Computed values

With transition-state theory with Eckart tunneling on CCSD(T)//ωB97X-D3(BJ), we obtain for the gas-phase ligand-exchange reaction Ti(CH3)Cl3 + SiH2Cl2 → TiHCl3 + SiHCl2CH3 (remark: not checked against measurements; its basis overbinds saddles with such heavy atoms, so the barrier is probably too low) a base-10 logarithm of the limiting high-pressure rate constant k∞ in cm³ molecule⁻¹ s⁻¹ at 100 °C of -31.1, a base-10 logarithm of the limiting high-pressure rate constant k∞ in cm³ molecule⁻¹ s⁻¹ at 200 °C of -27.9, a base-10 logarithm of the limiting high-pressure rate constant k∞ in cm³ molecule⁻¹ s⁻¹ at 300 °C of -25.8 and a base-10 logarithm of the limiting high-pressure rate constant k∞ in cm³ molecule⁻¹ s⁻¹ at 400 °C of -24.3.
Calculations on the gas-phase ligand exchange Mo((CH3)3CN)2Cl2 + SiH3N(CH3)2 → Mo((CH3)3CN)2(N(CH3)2)Cl + SiH3Cl with transition-state theory with Eckart tunneling on PBE0-D3(BJ)//ωB97X-D3(BJ) (remark: not checked against measurements) yield a base-10 logarithm of the limiting high-pressure rate constant k∞ in cm³ molecule⁻¹ s⁻¹ at 100 °C of -18.2, a base-10 logarithm of the limiting high-pressure rate constant k∞ in cm³ molecule⁻¹ s⁻¹ at 200 °C of -17.8, a base-10 logarithm of the limiting high-pressure rate constant k∞ in cm³ molecule⁻¹ s⁻¹ at 300 °C of -17.5 and a base-10 logarithm of the limiting high-pressure rate constant k∞ in cm³ molecule⁻¹ s⁻¹ at 400 °C of -17.3.
Calculations on the protonolysis reaction W(NH2)2F4(g) + NH3(g) → W(NH2)3F3(g) + HF(g) with transition-state theory with Eckart tunneling on ωB97M-V//ωB97X-D3(BJ) (remark: this method missed its lab check on rates) yield a base-10 logarithm of the limiting high-pressure rate constant k∞ in cm³ molecule⁻¹ s⁻¹ at 100 °C of -25.0, a base-10 logarithm of the limiting high-pressure rate constant k∞ in cm³ molecule⁻¹ s⁻¹ at 200 °C of -22.7, a base-10 logarithm of the limiting high-pressure rate constant k∞ in cm³ molecule⁻¹ s⁻¹ at 300 °C of -21.3 and a base-10 logarithm of the limiting high-pressure rate constant k∞ in cm³ molecule⁻¹ s⁻¹ at 400 °C of -20.2.
With transition-state theory with Eckart tunneling on r2SCAN-D4//ωB97X-D3(BJ), we obtain for the protonolysis reaction Hf(CH3O)2(OH)2(g) + H2O(g) → Hf(CH3O)(OH)3(g) + CH3OH(g) (remark: the same calculation in ωB97M-V missed its lab check on rates; overstated, as the saddle lies below the reactants) a base-10 logarithm of the limiting high-pressure rate constant k∞ in cm³ molecule⁻¹ s⁻¹ at 100 °C of -11.6, a base-10 logarithm of the limiting high-pressure rate constant k∞ in cm³ molecule⁻¹ s⁻¹ at 200 °C of -12.1, a base-10 logarithm of the limiting high-pressure rate constant k∞ in cm³ molecule⁻¹ s⁻¹ at 300 °C of -12.4 and a base-10 logarithm of the limiting high-pressure rate constant k∞ in cm³ molecule⁻¹ s⁻¹ at 400 °C of -12.6.